Calculated properties

crystal; theory; result
TbAs (100) (Fm-3m)/GaAs (110) (F-43m) interface; r²SCAN+rVV10; "shortest nearest-neighbor distance across the interface 2.49 Å; interface dipole potential step ΔV -0.626 eV"
Mo2GaC (0001) (P6_3/mmc)/Si3Ge (112) (P-4m2) [diamond structure (110)] interface; r²SCAN+rVV10; "shortest nearest-neighbor distance across the interface 2.46 Å; interface dipole potential step ΔV -0.0392 eV"
Pm-3m Ti3AlC(100) on R-3m Bi2Se3(0001); r²SCAN+rVV10; "shortest nearest-neighbor distance across the interface 2.53 Å; interface dipole potential step ΔV -0.872 eV"
WB2 (0001) (P6_3/mmc)/Cu2CdSiTe4 (103) (I-42m) interface; r²SCAN+rVV10; "shortest nearest-neighbor distance across the interface 2.52 Å; interface dipole potential step ΔV -0.0287 eV"
Ag3Sn (100) (Pmmn)/LaInO3 (110) (Pnma) interface; r²SCAN+rVV10; "shortest nearest-neighbor distance across the interface 2.11 Å; interface dipole potential step ΔV 1.24 eV"
Cmcm HfSi2(010) on P63mc AlN(10-10), fit 2; r²SCAN+rVV10; "shortest nearest-neighbor distance across the interface 1.84 Å; interface dipole potential step ΔV 0.664 eV"
Mo (110) (Im-3m)/SrGd2O4 (100) (Pnma) interface; r²SCAN+rVV10; "shortest nearest-neighbor distance across the interface 1.97 Å; interface dipole potential step ΔV 2.62 eV"
4H SiC (0001)A/MgO2H2 (0001) (P-3m1) interface; r²SCAN+rVV10; shortest nearest-neighbor distance across the interface 2.45 Å
HoMg (110) (Pm-3m)/BaMg2Bi2 (0001) (P-3m1) interface; r²SCAN+rVV10; "shortest nearest-neighbor distance across the interface 2.84 Å; interface dipole potential step ΔV 0.595 eV"
P42/mnm CrO2(100) on R-3m Sb2Te3(0001); r²SCAN+rVV10; "shortest nearest-neighbor distance across the interface 2.94 Å; interface dipole potential step ΔV 1.37 eV"
Al (110) (Fm-3m)/CuGaS2 (101) (I-42d) interface; r²SCAN+rVV10; "shortest nearest-neighbor distance across the interface 2.24 Å; interface dipole potential step ΔV -0.420 eV"
P63/mmc Ru(0001) on I-4 InPS4(100); r²SCAN+rVV10; "shortest nearest-neighbor distance across the interface 2.20 Å; interface dipole potential step ΔV -0.337 eV"
Pd (111) (Fm-3m)/Sr3V2O8 (0001) (R-3m) interface; r²SCAN+rVV10; "shortest nearest-neighbor distance across the interface 2.35 Å; interface dipole potential step ΔV 2.97 eV"
V2AlC (0001) (P6_3/mmc)/AgCoO2 (0001) (P6_3/mmc) interface; r²SCAN+rVV10; "shortest nearest-neighbor distance across the interface 2.70 Å; interface dipole potential step ΔV 0.993 eV"
YSi2 (10-10) (P6/mmm)/ZrO2 (100) (P4_2/nmc) interface, fit 3; r²SCAN+rVV10; "shortest nearest-neighbor distance across the interface 1.69 Å; interface dipole potential step ΔV 2.06 eV"
MgB2 (10-10) (P6/mmm)/Na2HgO2 (001) (I4/mmm) interface, fit 4; r²SCAN+rVV10; "shortest nearest-neighbor distance across the interface 1.29 Å; interface dipole potential step ΔV 1.43 eV"